Computed values

tetragonal In4TaHf (space group P4/mmm)
functional: RPA@r²SCAN
energy relative to the composition-weighted average of HfIn2 and TaIn2 in their P4/mmm forms: -8.161 meV atom⁻¹

tetragonal In8Ta3Hf (space group I4/mmm)
functional: DFT-LDA
remark: doubtful: it includes the strain energy of another functional's geometry
energy relative to the composition-weighted average of HfIn2 and TaIn2 in their P4/mmm forms: -3.738 meV atom⁻¹